## indium phosphide, interstitial In (In_i), charge +2, spin 1/2, about Td symmetry, nucleus: P with 4 In at 2.52 to 2.57 Å, 4.96 Å from the atom with the most spin, mean of 12 alike
HSE06 results
remark: the isotropic part lacks core polarization
isotropic ³¹P hyperfine coupling a: 7.90 MHz
axial ³¹P hyperfine coupling b (A∥ = a + 2b): 0.97 MHz

## gallium phosphide, interstitial P (P_i), charge 0, spin 1/2, about Cs symmetry, nucleus: P with 4 Ga at 2.36 to 2.39 Å, 3.12 Å from the atom with the most spin, mean of 2 alike
PBEsol on HSE06 geometries results
remark: the isotropic part lacks core polarization; in a test radical the isotropic part was over 25% off the all-electron value
isotropic ³¹P hyperfine coupling a: 118 MHz
axial ³¹P hyperfine coupling b (A∥ = a + 2b): 7.23 MHz

## alpha-quartz silica, F–P defect pair (F_O–P_Si), charge -1, spin 1/2, about C1 symmetry, nucleus: P with 3 O at 1.62 to 1.74 Å and 1 Si at 2.47 Å, part of the defect and with the most spin
PBEsol on HSE06 geometries results
remark: this charge is never the stable one; the isotropic part lacks core polarization; in a test radical the isotropic part was over 25% off the all-electron value
isotropic ³¹P hyperfine coupling a: 793 MHz
axial ³¹P hyperfine coupling b (A∥ = a + 2b): 111 MHz

## beta-silicon nitride, P–P defect pair (P_Si–P_Si), charge +1, spin 1/2, about C1 symmetry, nucleus: P with 4 N at 1.58 to 1.67 Å, part of the defect, 3.11 Å from the atom with the most spin
r2SCAN on HSE06 geometries results
remark: this charge is never the stable one; the isotropic part lacks core polarization
isotropic ³¹P hyperfine coupling a: 128 MHz
axial ³¹P hyperfine coupling b (A∥ = a + 2b): 17.5 MHz

## 4H-silicon carbide, F–P defect pair (F_C–P_Si), 4H polytype, charge +1, spin 1/2, on the hexagonal site of Si and the quasi-cubic site of C, about C1 symmetry, nucleus: P with 3 C at 1.84 to 1.87 Å, part of the defect, 3.23 Å from the atom with the most spin
DD-PBE0 on HSE06 geometries results
remark: the isotropic part lacks core polarization
isotropic ³¹P hyperfine coupling a: 599 MHz
axial ³¹P hyperfine coupling b (A∥ = a + 2b): 31.7 MHz